Formula	Symmetry	Theory	Result
ZrPdPtZn	I-4m2, tetragonal	r2SCAN	magnitude of the Pd quadrupole coupling constant 35.0 MHz; highest NQR transition frequency for Pd 10.5 MHz; Vzz at the Zn nucleus 0.13 ×10²¹ V/m²; electric field gradient asymmetry η at the zinc nucleus 0.00; magnitude of the Zn quadrupole coupling constant 0.371 MHz; highest NQR transition frequency for Zn 0.111 MHz
Nb2Ge	Pnma, orthorhombic	r2SCAN	C44 111 GPa; C55 82.5 GPa; C66 142 GPa